1. a-HfO2 with an OH site density of 6.7 sites/nm², reaction O-H* + InMe3 → O-InMe2* + CH4 (InMe3 = trimethylindium) at a full inhibitor layer of (dimethylamino)trimethylsilane (bound by SiMe3(NMe2) + H* → SiC3H9* + C2H7N; 2.5 per nm²), less one molecule per cell,, 1.19 nm² supercell: ωB97M-V//r2SCAN+rVV10 (remark: not checked against measurements; one patch of a glass that a learned potential made) energy of the transition state with respect to the separated reactants -0.26 eV, energy barrier with respect to the adsorbed state 1.06 eV, change in transition-state energy on inhibition, inhibited minus uninhibited, most favourable site on each surface 0.33 eV, reaction energy with the products still adsorbed, referenced to the separated reactants -1.06 eV, net reaction energy with reactants and products at infinite separation -2.00 eV
2. pristine W(110), reaction [C4H9S]* + SiH2I2 → I* + [C4H9S]SiH2I* at a full inhibitor layer of butanethiol (bound by BuSH → C4H9S* + ½ H2; 6.1 per nm²), less one molecule per cell,, 1.48 nm² supercell: optB88-vdW//r2SCAN+rVV10 (remark: not checked against measurements; the reference layer relaxed to a lower form; the top may be a constrained point on the way into the layer) energy of the transition state with respect to the separated reactants -0.35 eV